transition-state theory on rev-vdW-DF2//r2SCAN+rVV10 run on SiOCH, modeled as methylated amorphous SiO2 with 2.8 Si-CH3 and 1.4 OH per nm², reaction O-[C4H12NSi]* + Ru(dmpd)2 → O-Ru(dmpd)* + [C4H12NSi]dmpd (Ru(dmpd)2 = bis(2,4-dimethylpentadienyl)ruthenium) at a full inhibitor layer of bis(dimethylamino)dimethylsilane (bound by SiMe2(NMe2)2 + H* → SiC4H12N* + C2H7N; 0.7 per nm²), surface cell area 1.45 nm², p = 10 Pa (remark: not checked against measurements; from a constrained structure, not a true saddle; one patch of a glass that a learned potential made; the slab may have a lower form; with estimated vibrations) finished: log10 of the rate constant of the reaction from the adsorbed state in s⁻¹ (250 °C) = -31.3
transition-state theory on HSE06-D3(BJ)//r2SCAN+rVV10 run on amorphous Si3N4 with 4.3 NH2 and 4.3 NH per 100 Å² of surface, reaction N-[C2H6ClSi]* + Hf(NMe2)4 → N-Hf(NMe2)3* + [C2H6ClSi]NMe2 (Hf(NMe2)4 = tetrakis(dimethylamido)hafnium) at a full inhibitor layer of dichlorodimethylsilane (bound by SiMe2Cl2 + H* → SiC2H6Cl* + HCl; 2.6 per nm²), less one molecule per cell,, surface cell area 1.16 nm², p = 10 Pa (remark: not checked against measurements; a higher saddle may lie on the way; an unconfirmed saddle; its edge-sharing tetrahedra may be unusually reactive; one patch of a glass that a learned potential made; the slab has a lower form; with estimated vibrations) finished: log10 of the rate constant of the reaction from the adsorbed state in s⁻¹ (250 °C) = -20.9
transition-state theory on rev-vdW-DF2//r2SCAN+rVV10 run on bare Ru(0001), reaction Ru(cymene)(chd) → Ru(cymene)* + chd* (Ru(cymene)(chd) = (1,3-cyclohexadiene)(p-cymene)ruthenium) at a full inhibitor layer of acetylacetone (enol) (bound by Hacac → C5H7O2* + ½ H2; 2.5 per nm²), 1.57 nm² cell, gas at 10 Pa (remark: not checked against measurements; from a constrained structure, not a true saddle; its electronic state is in doubt; the inhibitors move aside, over an unknown barrier; with estimated vibrations) finished: log10 of the rate constant of the reaction from the adsorbed state in s⁻¹ (250 °C) = -22.3